monoclinic Cu$_{2}$HgZnBr$_{6}$ (C2); r2SCAN+rVV10; ρ 5.44 g cm⁻³; cohesive energy 2.53 eV/atom
tetragonal Mo$_{10}$Si$_{5}$P (I422); r2SCAN; phonon-limited resistivity at room temperature along the most conductive direction (r2SCAN, with any spin-orbit correction) 62.51 μΩ·cm
hexagonal HgGa$_{2}$S$_{2}$ (P-6m2); r2SCAN+rVV10; formation energy from the elements -0.58 eV/atom
hexagonal Na$_{2}$CaNb$_{4}$O$_{8}$ (P-62m), gap: G0W0; G0W0@r2SCAN; minimum vertical gap from one-shot GW before the excitonic correction 2.43 eV
Ag2Ga2TeS3 (C2), (001) surface; r2SCAN; γ$_{surf}$ 0.36 J/m2
SrBe2Si2O7 (Pmn21); r2SCAN; static k value 10.6
rhombohedral In$_{6}$MoO$_{12}$ (R-3); r2SCAN; r2SCAN phonon thermal conductivity in the a direction at room temperature from Boltzmann transport theory 2.07 W/(m·K); lattice contribution to the thermal conductivity along b at room temperature (Boltzmann transport, r2SCAN meta-GGA) 2.07 W/(m·K); r2SCAN BTE lattice thermal conductivity along c at room temperature 2.48 W/(m·K); Λ$_{50}$ at room temperature (phonon BTE, r2SCAN) 12.9 nm; mean κ$_{lat}$ at room temperature with no phonon–isotope scattering (r2SCAN phonon BTE) 2.21 W/(m·K); proportion of heat-carrying phonon scattering due to four-phonon interactions in an r2SCAN BTE calculation at room temperature 11.0 %
monoclinic Tl$_{2}$Pb$_{2}$In$_{10}$SnTe$_{19}$ (C2), temperature: 300; Boltzmann equation in PET-MAD, on a structure that the potential relaxed and DFT didn't; average lattice thermal conductivity at room temperature from the Boltzmann transport equation with a machine-learned potential 0.24 W/(m·K); κ$_{ph}$ at room temperature along the most thermally conductive direction, from the BTE using a machine learning potential (MLP) 0.27 W/(m·K); κ$_{L}$ along the lowest-κ direction at room temperature (MLIP, BTE) 0.22 W/(m·K); MLIP-based Boltzmann-transport lattice thermal conductivity anisotropy (highest/lowest direction) at room temperature 1.22; directionally averaged lattice thermal conductivity κ$_{L}$ of the isotopically pure crystal at room temperature from the phonon BTE with an ML potential 0.25 W/(m·K); mean relative phonon linewidth at room temperature (BTE, machine-learning potential) 2.80 %
rhombohedral silver metavanadate (R3c); DD-r2SCANH with spin-orbit coupling; DD-r²SCANH E$_{g}$(min. direct) − E$_{g}$(fundamental) 0.04 eV
TlCuCd2Sb2Se2S4 (I-42m); r2SCAN; formation energy from the elements -0.49 eV/atom
cubic Sr$_{3}$TlGa$_{4}$Al$_{3}$Ge$_{16}$ (P-43n); r2SCAN; ρ 5.31 g cm⁻³; cohesive energy 3.60 eV/atom
Ca2CuNi2V3O12 (P21/c), temperature: 300; Boltzmann equation in r2SCAN+U; mean phonon Γ/ω (r2SCAN+U, 300 K) 2.7 %; relative coherence contribution to the lattice thermal conductivity at room temperature (r2SCAN+U) 39 %
tetragonal NiPtS$_{2}$ (P4$_{2}$/m), (112) surface plane, no spin; r2SCAN; γ$_{surf}$ 0.91 J/m2
monoclinic CsNaV$_{2}$O$_{6}$ (C2/c); DD-r2SCANH with spin-orbit coupling; DD-r²SCANH E$_{g}$(min. direct) − E$_{g}$(fundamental) 0.00 eV
rhombohedral strontium titanium oxide (R-3c), gap: G0W0, wavelength: 193, thickness: 500; r2SCAN; theoretical Kane energy at the minimum direct band gap 0.00 eV
orthorhombic SrB$_{2}$C$_{8}$ (Ima2); HSE06; theoretical band gap 0.70 eV